First-principles data

When CsRbO6Cl2 [R3m] is calculated with SevenNet-0 (machine-learned potential), the B$_0$ is 13 GPa. We ran LDA on tetragonal Cd$_2$SeTe [P$\bar{4}$m2] and found that its B$_0$ is 52 GPa. We ran PET-OMat-S (machine-learned potential) on monoclinic intermetallic RuCo$_4$ [C2/m] and found that its B$_0$ is 161 GPa. We ran PBEsol on cubic Sc$_4$Pd$_3$PtSb$_4$ (scandium palladium platinum antimonide) [P$\bar{4}$3m] and found that its B$_0$ is 114 GPa.